Computed values

PET-OMAD-S (machine-learned potential) run on ordered Ge0.625Si0.375 (P3m1), +1% uniaxial strain along [11-20] finished: energy relative to the unstrained structure = 0.731 meV atom⁻¹, uniaxial stress σ (positive in tension) = 1.109 GPa
LAK run on LaMnAl2 intermetallic (P4/mmm) finished: DOS near EF (about ±0.2 eV) = 0.638 states/eV per atom, mean Fermi velocity ⟨vF⟩ = 4.169 10⁵ m/s, spin polarization ratio near the Fermi energy = -45.05 %, largest on-site spin moment = 3.335 Bohr magnetons
PBE+D3(BJ) run on Bi2S3Sb2Se3 (R3m), at 1 GPa finished: a = 3.996 Å, c-axis length = 54.76 Å, crystal density = 6.544 g/cm^3, average nearest-neighbor distance = 2.777 Å, minimum first-shell distance around Sb = 2.678 Å, distance from Sb to its farthest first-shell neighbor = 2.960 Å
PET-MAD-S 1.6 (machine-learned potential) run on B2InSb3 (Imm2) (remark: without LO-TO splitting) finished: ω_max(Γ) = 543 cm^-1
GGA-PBE run on FeCo3Ni3Ge (iron cobalt nickel germanide) (P4mm) finished: net spin moment = 1.0 μB per atom
PBE+U run on SrGd2Ag8Ga3 intermetallic (C2/m) finished: calculated lowest unoccupied minus highest occupied band energy on the Brillouin-zone sampling grid (can exceed the band gap, 0 if smaller than 0.1 eV) = 0.00 eV
GGA-PBEsol run on VWO5 (vanadium tungsten oxide) (Amm2) finished: DOS near EF (about ±0.2 eV) = 0.389 states/eV per atom, spin polarization ratio near the Fermi energy = 66.10 %, largest on-site spin moment = 0.523 Bohr magnetons
HSE run on Hg6PAs3 (R-3m) finished: calculated band-gap energy = 0.0 eV
MACE-MPA-0 (machine-learned potential) run on V2H (vanadium hydride) (I41/amd) finished: volume = 10 Å³ per atom
GGA-PBE run on NaLiNb2Se6 (sodium lithium niobium selenide) (R32) finished: E_f = -0.7 eV per atom
PBE+D3(BJ) run on WTi2ReS8 (tungsten titanium rhenium sulfide) (P-6m2), -0.8% biaxial strain in the (0001) plane finished: net spin moment = 0.0 μB per atom
r²SCAN run on TaMn2 intermetallic (P63/mmc), +1.6% biaxial strain in the (0001) plane finished: lowest zone-centre optic mode frequency (negative when imaginary) = 61.87 cm^-1